HBr/Mo(110) adsorption system by r2SCAN+rVV10//rev-vdW-DF2 (remark: the same calculation in rev-vdW-DF2 missed its lab check on binding energies) => harmonic free energy of adsorption at 10 Pa (200 °C) 0.47 eV, harmonic free energy of adsorption at 10 Pa (300 °C) 0.68 eV, harmonic free energy of adsorption at 10 Pa (400 °C) 0.90 eV